Calculated properties

1. Li4Mg2AlSi (lithium magnesium aluminum silicide) [P-4m2, no. 115]: phonons alone in r²SCAN, at 300 K mean free path of electrons at 300 K in r2SCAN 19.0 nm
2. dimolybdenum boride [I4/m, no. 87]: phonons alone in r²SCAN, at 300 K mean free path of electrons at 300 K in r2SCAN 3.2 nm